First-principles data

We ran DFT-PBEsol on AgCdI3 (C2/m) and found that its me* is 0.20 m₀.

We ran r2SCAN+D3(BJ)-ATM on La2GaSbTe6 (Cm) (remark: doubtful: the gap is so narrow that the bands may be inverted) and found that its me* is 0.29 m₀.

When NaAgLiRhH6 (F-43m) is calculated with r2SCAN+D3(BJ)-ATM, the me* is 0.88 m₀.

When Mg3ZnS4 (R-3m) is calculated with DFT-r2SCAN, the me* is 0.35 m₀.

We ran mBJ on NaCa2BiO (P4/mmm) and found that its me* is 0.23 m₀.

We ran rVV10 on CuAgAl2C2O2Cl8 (P1) (remark: doubtful) and found that its me* is 4.03 m₀.

When KInRuH6 (P312) is calculated with DFT-r2SCAN, the me* is 0.78 m₀.

We ran SOGGA on NaCa2PO (P4/mmm) and found that its me* is 0.23 m₀.